Compound, Space group, Case, Method, Remark, Result
antimony(III) selenide, "Pnma, No. 62", "2D sheet, 2 layers", LDA, -, hole effective mass m_h* harmonically averaged over directions 0.716 m_e
ScBiSTe2, "R3m, No. 160", "2D sheet, 1 layer", PBEsol, -, calculated bandgap 0.94 eV
ordered Cd0.2Hg0.2Zn0.6S, "R3m, No. 160", "(11-20) facet, 5.9 Å film", rev-vdW-DF2, -, ionization potential (IP) 5.89 eV
ordered LiTa0.5Nb0.5O3, "R3, No. 146", -, MS2, -, calculated bandgap 3.76 eV
Cs2ClBr, R-3m, "(10-10) surface, 5.9 Å film", PBEsol, doubtful: it includes the strain energy of another functional's geometry, surface energy 0.16 J/m2
CuPt-ordered In0.5Ga0.5P, "R3m, No. 160", "neutral interstitial lithium, 28-atom cell, from the pure elements", LDA, doubtful: it includes the strain energy of another functional's geometry, formation energy -0.25 eV
Ga5Pd, "I4/mcm, No. 140", "lead incorporated on the gallium sublattice (2-fold site), 1 in 20", optB88-vdW, doubtful: it includes the strain energy of another functional's geometry, substitution energy E_sub 1.29 eV
strontium dichloride, -, "(010)-oriented film, about 13 Å thick", LAK, -, CBM depth below vacuum 2.36 eV